{"compound": "CaCuCmO3Cl", "space_group": "P4/nmm", "method": "r2SCAN shifted to the HSE06 gap", "n(E ⊥ c) at 589 nm": 2.38, "c-axis refractive index at 589 nm": 1.97}
{"compound": "Li2MnBr5", "space_group": "Cm", "method": "r2SCAN+U+rVV10", "electron band mass [m_e]": 0.91}
{"compound": "La6SnAs2Se3", "space_group": "C2/m", "method": "r2SCAN+rVV10", "unscreened Drude plasma frequency ħω_p [eV]": 3.32, "unscreened plasma energy (minimum over polarisation directions) [eV]": 3.24, "lowest plasmon excitation energy [eV]": 11.64, "solar absorptivity of the opaque material [%]": 66, "light transmittance τv of a 10 nm layer [%]": 56, "width of the hyperbolic region [eV]": 0.00}
{"compound": "Cs2NaSmI6", "space_group": "Fm-3m", "method": "r2SCAN+rVV10", "remark": "4f levels left out", "energy above hull (E_hull) [meV/atom]": 15, "crystallographic density Dx [g/cm3]": 4.39, "formation energy E_f calculated with spin–orbit coupling (SOC) [eV per atom]": -1.662}
{"compound": "KNdGeS4", "space_group": "P21", "method": "r2SCAN+rVV10", "splitting of the top two valence bands [eV]": 0.12}
{"compound": "C24H26N4O4", "space_group": "P-1", "method": "r2SCAN + spin-orbit coupling", "SOC-induced valence-band spin splitting [meV]": 0.00, "linear-in-k valence-band spin-splitting parameter [eV Å]": 0.00, "magnitude of the conduction-band spin splitting [meV]": 0.00, "conduction band spin splitting parameter αc [eV Å]": 0.00}
{"compound": "Bi2Ge3O9", "space_group": "P6_3/m", "method": "DFT-r2SCAN", "C11 [GPa]": 110, "C12 [GPa]": 16.5, "C13 [GPa]": 30.6, "C33 [GPa]": 77.4, "C44 [GPa]": 30.2}
{"compound": "L12 Pd3Au", "method": "DFT-r2SCAN", "imaginary part of the interband dielectric function at 0.5 eV": 59, "imaginary part of the interband dielectric function at 0.75 eV": 41, "imaginary part of the interband dielectric function at 1 eV": 33, "imaginary part of the interband dielectric function at 1.25 eV": 29, "imaginary part of the interband dielectric function at 1.5 eV": 24, "imaginary part of the interband dielectric function at 2 eV": 17}